First-principles data

Fe₂Ni₃Al intermetallic in Cmmm was studied in r2SCAN, where its formation energy equals -0.2 eV/atom.
RbTe₂F₉ in P1̄ was studied in r²SCAN+rVV10, where its principal EFG component Vzz at the Rb site equals 2.68 ×10²¹ V/m², its asymmetry parameter η of the Rb EFG tensor equals 0.86, its abs(CQ) for Rb equals 8.64 MHz and its highest NQR transition frequency for Rb equals 4.82 MHz.
rubidium silver cerium bromide (Rb₂AgCeBr₆) in P2₁/c was studied in r²SCAN+U, where its mean atomic volume equals 35 Å³ per atom.
Within r2SCAN, lithium samarium germanide (LiSmGe) in P6̄2m is found to have a CIELAB lightness L* of 77, an a* (CIELAB colour) of -1, a CIE b* of -1 and a C* of 2.
Within r2SCAN, strontium ruthenium silicide (SrRu₂Si₂) in I4/mmm is found to have a Ru 4d electron count per atom (filled states) of 7.7, an occupied Ru 4d band center relative to the Fermi level of -2.43 eV, a Si 3p electron count per atom (filled states) of 2.8 and an occupied Si 3p band center relative to the Fermi level of -3.29 eV.
Sr2AuIn2 in C2/m was studied in r2SCAN, where its Re(ε) at 633 nm equals -2.5 and its imaginary part of the dielectric function at 633 nm equals 15.
Rb₅SbO₄Cl₂ in Amm2 was studied in HSE06, where its calculated min. direct gap equals 4.61 eV, its calculated energy gap including spin-orbit interaction equals 4.58 eV and its calculated direct gap Eg,dir with spin-orbit coupling included equals 4.61 eV.
sodium lithium titanium oxide (NaLiTi₃O₇) in Fmmm was studied in r²SCAN shifted to the HSE06 gap, where its real part of the refractive index for E ∥ a at 589 nm equals 2.17, its index of refraction for b-polarized light (589 nm) equals 2.19 and its RI at 589 nm (along c) equals 2.20.
ScNb5C6 in C2/m was studied in r2SCAN, where its formation energy equals -0.7 eV/atom.
Within r²SCAN shifted to the HSE06 gap+SOC, Ba2LaPaAs4 in P2/m is found to have a principal index of refraction at λ = 589 nm with vibration direction 8° from c of 3.21, an index of refraction for b-polarized light (589 nm) of 3.29 and a n (λ = 589 nm, E nearly ⊥ bc) of 3.34.
Within r2SCAN, La₃Mg₃IrIn₂ intermetallic in P6̄2m is found to have a magnetic moment on the lanthanum atom of 0.04 μB.
cesium silver plutonium sulfide (CsAgPu₂S₄) in Cmcm was studied in r²SCAN+rVV10, where its nearest-neighbour bond length d(Ag–S) equals 2.50 angstrom, its nearest-neighbour bond length d(Pu–S) equals 2.79 angstrom and its nearest-neighbour bond length d(Cs–S) equals 3.31 angstrom.
zinc nickel fluoride (ZnNiF₅) in C2/c was studied in r²SCAN+U, where its hole effective mass along the b axis equals 4.6 mₑ, its mh* (14° from c*) equals 6.3 mₑ and its hole effective mass at 14 degrees from the crystallographic a direction equals 15 mₑ.
Fe₃RhPt₆ intermetallic in P2₁/m was studied in r2SCAN, where its magnetization M equals 1.3 μB per atom.
sodium promethium holmium selenide (Na₂PmHoSe₄) in P2/m was studied in r²SCAN+rVV10 shifted to the HSE06 gap (remark: 4f levels left out), where its calculated E_onset − Eg equals 0.81 eV, its direct absorption edge (α = 10 μm⁻¹) equals 3.48 eV, its α at 589 nm (direct transitions only) equals 0.00 per μm and its ideal solar conversion efficiency of a 0.5 micron thick PV cell without phonon-assisted absorption equals 2.7 %.
NASICON Na₄Zr₂Si₃O₁₂ was studied in r2SCAN, where its formation energy equals -3.0 eV/atom. In experiments on it, the formation enthalpy is -1519.3 kcal/mol, or -3.1373 eV/atom (298 K).
Within r2SCAN, hafnium titanium indium nitride (HfTiInN) in P3̄m1 is found to have an ε2^inter(0.5 eV) of 38, an ε2^inter(0.75 eV) of 36, an ε2^inter(1 eV) of 27, an ε2^inter(1.25 eV) of 27, an ε2^inter(1.5 eV) of 26 and an ε2^inter(2 eV) of 24.
lithium barium cerium chloride (LiBaCeCl₆) in P3̄1c was studied in HSE06, where its calculated electronic band gap equals 4.8 eV.
Within r2SCAN, Hf₄CuZn₃ intermetallic in P4/mmm is found to have a ρλ along the worst axis of 63.4 ×10⁻¹⁶ Ω m².
BaC₂O₂N₂ (barium cyanate) in R3̄c was studied in r2SCAN, where its mean atoms-in-molecules (AIM) charge on Ba equals 1.68 e, its mean atoms-in-molecules (AIM) charge on C equals 1.82 e, its mean atoms-in-molecules (AIM) charge on O equals -1.33 e and its mean atoms-in-molecules (AIM) charge on N equals -1.33 e.
Sc₆Co₅Ni intermetallic in Cmmm was studied in r2SCAN, where its density of states at the Fermi level equals 0.35 per eV per atom.
NaMgAsTe₃ in P2₁/m was studied in r²SCAN+rVV10, where its principal EFG component Vzz at the Na site equals 0.67 ×10²¹ V/m², its asymmetry parameter η of the Na EFG tensor equals 0.27, its abs(CQ) for Na equals 1.68 MHz, its highest NQR transition frequency for Na equals 0.850 MHz, its principal EFG component Vzz at the Mg site equals -0.72 ×10²¹ V/m² and its asymmetry parameter η of the Mg EFG tensor equals 0.15.
VO(AsO₄) (vanadyl arsenate) in Pnma was studied in HSE06, where its calculated min. direct gap equals 3.58 eV and its calculated energy gap including spin-orbit interaction equals 3.58 eV.
Within r2SCAN, lithium copper mercury fluoride (Li₂CuHgF₆) in P2₁/c is found to have a magnetization M of 0.0 μB per atom.